Computed values

Ba5As3 [P63/mcm] was studied in r2SCAN+rVV10, where its electrons outside the atoms per formula unit equals 0.30.
Within hybrid DFT (HSE06), La$_{6}$Al$_{2}$GeS$_{14}$ [P3] is found to have a calculated least direct gap of 3.14 eV and a calculated band gap with spin-orbit coupling of 2.93 eV.
Na$_{2}$SrMg(PO$_{4}$)$_{2}$ [P2$_{1}$/c] was studied in hybrid DFT (HSE06), where its calculated least direct gap equals 7.11 eV and its calculated band gap with spin-orbit coupling equals 7.11 eV.
Within DFT (r2SCAN), Ba$_{2}$BiScO$_{6}$ [Fm$\bar{3}$m] is found to have a highest NQR line (O) of 1.65 MHz.
Within DFT (r2SCAN), MnNi$_{7}$As$_{2}$Te$_{2}$ [I4/mmm] is found to have a formation energy of -0.18 eV/atom.
C$_{12}$H$_{12}$NaO$_{12}$Sm [C222$_{1}$] was studied in r2SCAN+rVV10 shifted to the HSE06 gap (remark: 4f levels left out), where its onset of direct absorption at 1 per μm equals 4.50 eV, its calculated onset above band gap equals 0.72 eV, its onset of direct absorption at 10 per μm equals 4.54 eV, its direct absorption at 589 nm equals 0.00 per μm and its efficiency of an ideal solar cell 0.5 μm thick by direct absorption equals 0.0 %.
Within DFT (r2SCAN), Ir-193 Mossbauer data on Mg$_{2}$Ir$_{2}$Al [Immm] is found to have an isomer shift against Ir metal (Ir) of 1.06 mm/s.
Within r2SCAN+rVV10, La$_{3}$SiTe$_{2}$ [Fddd] is found to have a states at Fermi level with spin-orbit coupling of 0.38 per eV per atom.
Within DFT (r2SCAN), SrCaPdAu [Amm2] is found to have a quadrupole coupling size (Ca) of 0.773 MHz, a highest NQR line (Ca) of 0.161 MHz, a field gradient Vzz (Pd) of -4.66 ×10²¹ V/m², a field gradient's asymmetry (Pd) of 0.31, a quadrupole coupling size (Pd) of 74.4 MHz and a highest NQR line (Pd) of 21.9 MHz.
Within DFT (r2SCAN), NiZn$_{2}$ [Cmcm] is found to have a unscreened plasma energy of free electrons of 6.38 eV, a least unscreened plasma energy over polarisations of 5.00 eV, a lowest plasmon of 13.06 eV, a plasmonic quality −ε1/ε2 at 633 nm of 0.42, a sunlight absorbed by an opaque piece of 35 % and a daylight through a 10 nm film of 29 %.
Within r2SCAN+rVV10, CaBi2O(BO3)2 [Pnma] is found to have a hole density of states mass of 0.95 m_e, an effective density of valence states at 300 K of 2.3e+19 per cm³ and a distance to the next valence band of 0.12 eV.
Within DFT (r2SCAN), alpha-pentatantalum trisilicide [I4/mcm] is found to have an absorption of a small sphere in water (400 to 700 nm) of 12 μm²/μm³ and an absorption of a small sphere in water (700 to 1350 nm) of 4.6 μm²/μm³.
Within DFT (r2SCAN), TaPt$_{8}$Ga$_{2}$ [C2/m] is found to have a reflectance (450 nm) of 57 %, a reflectance (550 nm) of 55 %, a reflectance (633 nm) of 55 % and a reflectance (650 nm) of 55 %.
Within r2SCAN+rVV10, YCu$_{2}$ScTe$_{4}$ [P2/m] is found to have a volume of 26.8 Å³/atom.
NaH$_{4}$I [Immm] was studied in r2SCAN+rVV10 shifted to the HSE06 gap, where its onset of direct absorption at 1 per μm equals 5.79 eV, its calculated onset above band gap equals 0.21 eV, its onset of direct absorption at 10 per μm equals 5.94 eV, its direct absorption at 589 nm equals 0.00 per μm and its efficiency of an ideal solar cell 0.5 μm thick by direct absorption equals 0.0 %.
Sc$_{3}$RhO [Cmcm] was studied in DFT (r2SCAN), where its permittivity at 633 nm (ε1) equals -2.4 and its permittivity at 633 nm (ε2) equals 14.